Calculated properties

Formula & Space group & Case & Theory & Remark & Electron effective mass m* [m_e] & observed \\
\hline
C10H12O8 & P-1 & - & BLYP+D3 & doubtful & 5.93 & - \\
monoclinic MgCdZn4S6 & Cm & - & vdW-DF-C09 & - & 0.17 & - \\
Cd5SeTe4 & I-4 & +4.5% shear strain between [110] and [001] & PBEsol & - & 0.05 & - \\
monoclinic Sr3Mg3SeTeS4 & C2 & - & r2SCAN & doubtful & 0.47 & - \\
triclinic C18H18Br2N2O2 & P-1 & under 1 GPa & r2SCAN+D3(BJ)-ATM & doubtful & 2.69 & - \\
Mg2HfZrN4 & P2/m & +2% biaxial strain in the (001) plane & PBEsol & doubtful & 0.35 & - \\
trigonal ordered Sc0.5Ga0.5N & P-3m1 & at the lattice parameters of InGaN2 & r2SCAN & - & 0.34 & - \\
monoclinic K7Au5Sb4O16 & P2 & - & PBEsol & - & 0.63 & - \\
rocksaline MgWN2 & - & biaxially strained by +2% in the (0001) plane & PBEsol & doubtful: two programs disagree under PBEsol & 0.43 & - \\
MgGa2SiO6 & R3 & - & PBEsol & - & 0.32 & - \\
orthorhombic MgCdZnHgS4 & Pmm2 & - & AM05 & - & 0.15 & - \\
triclinic C7H7IN2S & P-1 & under 2 GPa & SCAN+rVV10 & - & 2.36 & - \\
triclinic C7H6FN3O4S2 & P1 & biaxially strained by -1.2% in the (001) plane & rVV10 & doubtful: the cell isn't fully relaxed & 5.26 & - \\
Tl4C2SeS5 & C2 & - & GLLB-SC & doubtful & 2.23 & - \\
monoclinic Na3Mn2BiO6 & C2 & - & r2SCAN & - & 1.87 & - \\
monoclinic Ca4Sn2S3O5 & Pm & biaxially strained by +0.5% in the (001) plane & WC & - & 0.32 & - \\
MgMnSe2 & P-4m2 & +2% biaxial strain in the (001) plane & PBEsol & doubtful & 1.95 & - \\
monoclinic Sn3PtS2Se6 & P2/m & - & r2SCAN+D3(BJ) & - & 0.46 & - \\
C10H6S2 & P-1 & at 1 GPa & LDA & - & 1.42 & - \\
orthorhombic Sr2CaNP & Imma & at the lattice parameters of Sr2CaNAs & BLYP+D3 & - & 0.20 & - \\
HgZn3SSe3 & Cm & -1.2% biaxial strain in the (001) plane & PBEsol & - & 0.07 & - \\
monoclinic C8H10N2 & P21/c & under 2 GPa & TASK & doubtful & 1.55 & - \\
orthorhombic ordered W0.75Mo0.25S2 & Imm2 & under 2 GPa & LDA & doubtful & 0.47 & - \\
Cs2NaRhF6 & Fm-3m & - & SG4 & - & 1.91 & - \\
tetragonal NaCu2VTe4 & P-42m & - & HSE06 & - & 1.33 & - \\
Ge4SSe3 & Pm & +1% uniaxial strain along [010] & rev-vdW-DF2 & - & 0.24 & - \\
trigonal PbMn2F6 & P-31m & - & PBEsol & - & 0.63 & - \\
cubic double perovskite strontium aluminum niobate & - & biaxially strained by +3% in the (001) plane & LMBJ & doubtful & 1.34 & - \\
trigonal RhSeBr & P3m1 & - & r2SCAN+rVV10 & - & 0.91 & - \\
monoclinic SiO2 (silica) & Cc & sheared by +1.5% between the [010] and [001] axes & PBEsol & - & 0.56 & SiO2 (amorphous): electron mass 0.5 m_e (film, tunnelling effective mass, thermally grown thin oxide, Fowler-Nordheim tunnelling) \\
trigonal YLuLa2O6 & P-3m1 & - & r2SCAN & - & 0.52 & - \\
SrGeTe2 & P4/mmm & - & r2SCAN+SOC & - & 0.11 & - \\